amorphous indium gallium oxide with an atomic In:Ga ratio of 2:1, In atom (neighbours O at 2.02, 2.09 and 2.16 Å; nearest metal In at 3.21 Å; 1.88 Å from the defect) with the most spin in its sphere at an O vacancy (charge +1; the missing O was bonded to 3 In; nearest metals In at 1.9 Å, In at 2.1 Å, In at 2.3 Å, In at 3.4 Å and In at 3.4 Å); HSE06 on r²SCAN geometries (remark: a learned potential made the glass; this form is never the stable one in HSE06); atomic s spin population ρ_s in the PAW sphere 0.111 electrons; p-electron spin moment of the atom within its PAW sphere 0.076 electrons; d contribution to the atomic spin moment inside the PAW sphere 0.007 electrons
Ge atom dissolved interstitially in amorphous Ta4N5, relaxed from the largest voids, site-averaged; RPBE on r²SCAN geometries (remark: the same calculation in r2SCAN missed its lab check; a learned potential made the glass; other atoms move most in some hops; the glass settled further at some sites; some hops end in hardly any well; single hops understate the barrier to diffusion); lowest barrier for a single hop 2.06 eV; E_sol(TS) of the lowest-barrier hop, ref. bulk Ge 3.27 eV
a-Si3N4 with 4.3 NH2/nm² and 4.3 NH/nm², etch step (*N)2SiF2 + HF(g) + NH3(g) → (*N)SiF3 + *NH + NH3(g) (HF breaking the Si-N back bond, with NH3 as the proton's relay; once the site has reacted with 1 HF), site: Si, initial bonds: F 1.59 Å, F 1.61 Å, N 1.73 Å, N 1.75 Å, bond broken: 1.75 Å, cell area: 1.16 nm²; r²SCAN+rVV10 (remark: its edge-sharing tetrahedra may be unusually reactive; one patch of a glass that a learned potential made; one site of one small amorphous model; the surface is metastable, as it has a lower form); calculated band gap E_g of the thin slab after reaction (surface states included, any gas-phase product removed) 4.07 eV
unsupported 6-cation-layer (001) slab cleaved from ferroelectric o-HfO2 (Pca21), polar axis c, 1×2 cell, with 2 × (OH⁻ added on the positive face and H⁺ added on the negative face), doped with 1 N for O and 1 F for O per 52 Å² cell, dopants in the middle layers; r²SCAN+rVV10 (remark: not checked against measurements); solution energy (taking up HF and NH3 and giving off H2O) 1.838 eV per N
the reaction Ti(CH3CH(CH3)O)4* → Ti(CH3CH(CH3)O)3* + CH3CH(CH3)O* on N/Ti-terminated TiN(100); r²SCAN+rVV10//rev-vdW-DF2 (remark: the same calculation in rev-vdW-DF2 missed its lab check); forward activation barrier from the adsorbed reactant 1.73 eV; E_a,app (from the gas-phase reactant) -2.88 eV
clean Si(001)-(2×1) surface, reaction GeH3Cl(g) → GeH3* + Cl* (dissociative adsorption; the two halves go to facing atoms of two dimer rows) at whichever two nearby dimer atoms give the lowest path (bare Si and bare Si), cell cross-section 2.36 nm² parallel to the surface; transition-state theory on r²SCAN+rVV10 (remark: this method missed its lab check on barriers; a state with two lone dangling bonds may have a lower, spin-polarized form; the saddle may be that of another motion); log10(rate/s⁻¹) per free site from the gas at 1 Torr, 800 °C 4.3; log10(rate/s⁻¹) per free site from the gas at 1 Torr, 1000 °C 4.0; log10 of the rate constant in s⁻¹ from the adsorbed state at 400 °C 11.9; log10 of the rate constant in s⁻¹ from the adsorbed state at 600 °C 12.0; log10 of the rate constant in s⁻¹ from the adsorbed state at 800 °C 12.0; log10 of the rate constant in s⁻¹ from the adsorbed state at 1000 °C 12.0
a-Al2O3 (7.2 OH/nm²), H2 adsorbed on a full inhibitor layer of isopropanol (bound by iPrOH + OH* → C3H7O* + H2O; 3.6 per nm²), cell footprint 1.11 nm²; r²SCAN+rVV10 (remark: one patch of a glass that a learned potential made; the slab has a lower form); d(H_ads–Al_surf), shortest 2.85 Å; net Bader charge of the adsorbed molecule -0.01 e
outward diffusion of O at the Al/Ir-terminated IrAl(110) surface, the most weakly bound atom of an adsorbed layer of 9.8 O atoms/nm² (5 per cell), with the others left on the surface, from its most stable site up to 2.15 Å deep to that on the surface; RPBE + harmonic transition-state theory on rescaled rev-vdW-DF2 geometries and vibrations (remark: not checked against measurements; the saddle leads to a state with another adatom moved); log₁₀ k (T = 200 °C, k in s⁻¹) 10.4; log₁₀ k (T = 300 °C, k in s⁻¹) 10.8; log₁₀ k (T = 400 °C, k in s⁻¹) 11.1
reaction Ru(tmm)(CO)3* + O* → Ru(CH2C(CH)CH2)(CO)3* + OH* on Ru(10-11), tmm: trimethylenemethane; r²SCAN+rVV10//rev-vdW-DF2 (remark: this method puts whole depositions too far uphill); reaction energy for separately adsorbed reactants and products -0.19 eV
interfacial Ru in the Cu(111)/Si3N4(0001) coincidence interface (beta polymorph of Si3N4), 0.50 nm² of interface per solute atom, surface cell ratio 9:1, relative rotation 0°, residual Si3N4 strain -0.3% / -0.3%; RPBE (remark: not checked against measurements; an idealized interface, with no sites tried inside the Si3N4); lowest segregation energy, referenced to a substitutional site in bulk Cu (negative values favour segregation) -0.40 eV
aqueous cleavage of the Si-N bond of Si(OH)3-NHSiH3 (a cluster model of silicon nitride) by water (helped by acetic acid), microsolvated by 3 extra waters, 1 mol/L etchant, associative route; PBE0-D3(BJ)/SMD//B3LYP-D4 (remark: this method missed its lab check); Gibbs free energy of the reactant complex relative to the separated reactants at 25 °C 5.6 kJ/mol; Gibbs free energy change at 25 °C from the separated reactants to transition state 1 (Si-O bond-forming step) 46.6 kJ/mol; ΔG for forming the first intermediate, an adduct, from the separate reactants at 25 °C 24.9 kJ/mol; ΔG of the second intermediate vs. separated reactants (adduct, 25 °C) 22.1 kJ/mol; Gibbs energy ΔG of the Si–N bond-breaking transition state TS3 at 25 °C referenced to infinitely separated reactants 27.3 kJ/mol; free energy of the product complex with respect to the isolated reactants at 25 °C -32.2 kJ/mol
surface step C2H5* + O* → C2H4* + OH* on the (111) face of copper; rev-vdW-DF2; transition-state C–H bond length for the bond being broken 1.28 Å; forming H-O bond distance at the TS 1.31 Å; magnitude of the TS imaginary frequency with the slab atoms held fixed 1159 cm⁻¹; net adsorbate charge at the transition state from Bader analysis -0.79 e; zero-point energy correction to the forward activation energy -0.13 eV